| Crystal | Case | Functional | Remark | Result |
|---|---|---|---|---|
| a free-standing (011) film of 8 cation layers cut from polar orthorhombic (Pca21) HfO2 | polar axis c, with 3 × (O added as a peroxide) on each face per 37 Å² cell | r2SCAN+rVV10 | not checked against measurements | change from the bulk in the spacing between cation layers 1 and 2 (counted from the polarization's positive face) -8.3 %; change from the bulk in the spacing between cation layers 2 and 3 (counted from the polarization's positive face) 5.3 %; change from the bulk in the spacing between cation layers 3 and 4 (counted from the polarization's positive face) -0.8 %; change from the bulk in the spacing between cation layers 4 and 5 (counted from the polarization's positive face) 2.1 %; change from the bulk in the spacing between cation layers 5 and 6 (counted from the polarization's positive face) -0.9 %; change from the bulk in the spacing between cation layers 6 and 7 (counted from the polarization's positive face) 8.7 % |
| a free-standing (100) film of 2 cation layers cut from rutile (P42/mnm) GeO2 | bare | r2SCAN+rVV10 | this method missed its lab check; the film left that phase as it relaxed, and what it became depends on the search | change from the bulk in the spacing between cation layers 1 and 2 (counted from the surface, mean of both faces) -4.7 % |
| isolated slab with 6 metal-atom layers built from bulk ferroelectric Pca21 ZrO$_{2}$ in the (100) orientation | bulk P ∥ c, 2×1 cell, adsorbate-free | r2SCAN+rVV10 | this method missed its lab check | change from the bulk in the spacing between cation layers 1 and 2 (counted from the surface, mean of both faces) 1.3 %; change from the bulk in the spacing between cation layers 2 and 3 (counted from the surface, mean of both faces) 0.9 %; change from the bulk in the spacing between cation layers 3 and 4 (counted from the surface, mean of both faces) 0.6 % |
| slab model of the tetragonal Hf$_{0.5}$Zr$_{0.5}$O$_{2}$ (101) surface (P42/nmc, free-standing, 2 cation layers) | indexed on a 3.6 × 3.6 × 5.2 Å cell, Hf and Zr in alternate planes, in-plane lattice relaxed, with areas as cut, bare | r2SCAN+rVV10 | this method missed its lab check; the film left that phase as it relaxed, and what it became depends on the search | change from the bulk in the spacing between cation layers 1 and 2 (counted from the surface, mean of both faces) 3.8 % |
| anatase TiO$_{2}$ (101) (bulk I41/amd, free-standing slab, 4 cation layers) | cell: 2×1, cell area: 39 Å², HF uptake: 4 per face per cell | r2SCAN+rVV10 | not checked against measurements; some molecules are loosely bound and turn easily; sensitive to the arrangement of H | change from the bulk in the spacing between cation layers 1 and 2 (counted from the face with the higher vacuum level) 0.3 %; change from the bulk in the spacing between cation layers 2 and 3 (counted from the face with the higher vacuum level) 0.2 %; change from the bulk in the spacing between cation layers 3 and 4 (counted from the face with the higher vacuum level) 0.3 % |